Calculated properties

crystal & case & method & remark & result \\
\hline
gaseous AlMe2(hmds) & name: (bis(trimethylsilyl)amido)dimethylaluminium & PBE0-D3(BJ)//ωB97X-D3(BJ) & not checked against measurements; the ion is at best metastable & electron affinity E(optimized neutral) − E(optimized anion) 0.06 eV; anion VDE 1.17 eV \\
gaseous C2F5CH2OH & name: 2,2,3,3,3-pentafluoro-1-propanol & CCSD(T)//ωB97X-D3(BJ) & not checked against measurements & adiabatic electron affinity EA_ad (anion fragments into a weakly bound complex) 0.21 eV; VDE of the anion (dissociated into weakly bound fragments) 4.71 eV \\
gaseous WCp(CO)2 & name: dicarbonyl(cyclopentadienyl)tungsten & ωB97M-V//ωB97X-D3(BJ) & a ground state's spin is unsure & electron affinity E(optimized neutral) − E(optimized anion) 1.47 eV \\
gaseous Ir(vtms) & name: (vinyltrimethylsilane)iridium & ωB97M-V//ωB97X-D3(BJ) & not checked against measurements & electron affinity E(optimized neutral) − E(optimized anion) 0.75 eV \\
gaseous Hf(NMe2)2(O2CH) & name: bis(dimethylamido)(formato)hafnium & ωB97M-V//ωB97X-D3(BJ) & not checked against measurements & electron affinity E(optimized neutral) − E(optimized anion) 0.38 eV \\
gaseous ZrCl2(NiPr2) & name: dichloro(diisopropylamido)zirconium & ωB97M-V//ωB97X-D3(BJ) & not checked against measurements & electron affinity E(optimized neutral) − E(optimized anion) 0.82 eV \\
gaseous IrCp(NCMe) & name: (acetonitrile)(cyclopentadienyl)iridium & B2GP-PLYP-D3(BJ)//ωB97X-D3(BJ) & not checked against measurements; the ion may have a lower form & electron affinity E(optimized neutral) − E(optimized anion) 0.55 eV \\
gaseous Cr(CO)5(PF3) & name: pentacarbonyl(trifluorophosphine)chromium & PBE0-D3(BJ)//ωB97X-D3(BJ) & not checked against measurements & electron affinity E(optimized neutral) − E(optimized anion) 0.71 eV; anion VDE 3.40 eV \\
gaseous Mg(OH)(dmap) & name: (1-dimethylamino-2-propoxo)(hydroxo)magnesium & ωB97M-V//ωB97X-D3(BJ) & not checked against measurements; the ion is at best metastable; a dipole-bound anion wouldn't show in this basis & electron affinity E(optimized neutral) − E(optimized anion) -0.24 eV \\